With PBEsol on HSE06 geometries, we obtain for substitutional Pt on the Si site (Pt_Si) in 4H-silicon carbide (space group P6_3mc) (4H polytype, charge -2, spin 1, on the hexagonal site of Si, about C3v symmetry, nucleus: Si with 4 C at 1.82 to 1.91 Å, 3.1 Å from the atom with the most spin, mean of 3 alike) (remark: the ground state is unsure; a mean over unlike nuclei or directions) a Voronoi spin population of the atom of 0.009 electrons. Calculations on one H2 molecule in MgAl2O4 (amorphous) (at one cell's bottleneck, in a ring of 2 Al, 2 Mg and 4 O atoms, centred 1.86 Å from the nearest atom of the undisturbed glass, closest contact H to O 1.84 Å) with rev-vdW-DF2 on r²SCAN+rVV10 geometries (remark: not checked against measurements; a learned potential made the glass) yield a bottleneck energy of the easiest permeation path through the glass, relative to the permeant in vacuum of 1.52 eV and an Ea for diffusion (highest transition state on the easiest route through the glass vs. the most stable site) of 1.55 eV.